DFT-r2SCAN predicts that a Zn atom (bonded to 4 O; 2.15 Å from the defect) at an O vacancy holding two H (charge +2; as one H on metal and a hydroxyl; the missing O was bonded to 1 Ga and 3 Zn; nearest metals Ga at 1.7 Å, Zn at 2.1 Å, Zn at 2.1 Å, Zn at 2.3 Å and Zn at 3.4 Å) in amorphous Ga-Zn oxide (Ga:Zn = 1:5) (remark: such values missed their lab check; a learned potential made the glass) has a ⁶⁷Zn NMR quadrupolar coupling parameter C_Q of -26.4 MHz and an electric-field-gradient (EFG) asymmetry η of 0.57.

PBEsol on r2SCAN geometries predicts that vacancy-assisted Ni migration in cubic RuSi [Pm-3m] (substitutional on the Ru site, paired with V_Ru) (remark: the same calculation in r2SCAN missed its lab check; an upper bound) has an activation energy of diffusion at a fixed vacancy concentration of 3.37 eV.

r2SCAN+rVV10 predicts that a loss peak (mostly the symmetric C-H stretch of CH2 bonded to two C) in the infrared difference spectrum (after less before, reacting groups only, field normal to the surface, 20 cm-1 line width) of the step O-H* + O-Ru(EtCp)* → (O)2Ru* + EtCpH (earlier: Ru(EtCp)(dmpd) binds at O-H and loses dmpd as Hdmpd; dmpd = 2,4-dimethylpentadienyl) on amorphous SiO$_2$ with 4.1 OH/nm² (1.5 nm² per periodic cell) (remark: such values missed their lab check in r2SCAN+rVV10; one small patch, and a learned potential made the glass; the product may have lower forms) has a harmonic wavenumber of 2989 cm-1.

DFT-r2SCAN predicts that Se_P-doped InAlP$_2$ (P-4m2) at 3.12% site fraction, 6.8×10²⁰ Se/cm³ (ordered alloy, periodically repeated neutral dopants, lattice constants fixed at the undoped r2SCAN values, no SOC) (remark: not checked against measurements) has an impurity potential seen by electrons 0.14 eV from E$_C$ at a crystal momentum transfer of 1.11 Å⁻¹ (rms matrix element × V$_{cell}$) of 73 eV Å³.

ωB97M-V//ωB97X-D3(BJ) gives gaseous VCl3(NEt2) (name: trichloro(diethylamido)vanadium) an E(anion, optimized) − E(anion, neutral geometry) of -0.52 eV.

LAK on r2SCAN geometries predicts that an O atom (neighbours Ga at 1.84 Å (which has 4 O), Zn at 1.92 Å (3 O), Zn at 1.93 Å (4 O); 2.74 Å from the defect) at an O vacancy with one H 2.1 Å away (charge 0; as H on metal; the missing O was bonded to 1 Ga and 3 Zn; the metals nearest to the vacant site are Ga at 1.7 Å, Zn at 2.1 Å, Zn at 2.4 Å, Zn at 2.4 Å and Zn at 3.3 Å) in gallium zinc oxide (amorphous, 1 Ga per 2 Zn) (remark: not checked against measurements; a learned potential made the glass; it may ionize in a larger cell; this form is never the stable one in HSE06) has a ¹⁷O a$_{iso}$ of -116 MHz, a smallest-magnitude principal value of the ¹⁷O hyperfine tensor of -107 MHz, a principal ¹⁷O HFCC (middle in magnitude) of -108 MHz and a largest-magnitude principal component of the oxygen-17 hyperfine interaction of -133 MHz.

LAK on r2SCAN geometries gives an O atom (bonded to 4 In at 2.16 to 2.36 Å) in glassy In$_2$O$_3$ (quenched, defect-free, sample ID 6) (remark: such values missed their lab check; a learned potential made the glass) an electric quadrupole coupling constant C_Q of the O-17 nucleus of -2.61 MHz.

DFT-r2SCAN predicts that cubic ZrC [Fm-3m] (pure shear stress on the (001) plane in the [110] direction) has a relative volume change at 1.4% shear strain of 0.0 %, a relative volume change at 3.5% shear strain of 0.0 %, a relative volume change at 7% shear strain of 0.0 %, a relative volume change at 10.5% shear strain of -0.1 %, a relative volume change at 14% shear strain of -0.1 % and a relative volume change at 17.5% shear strain of -0.1 %.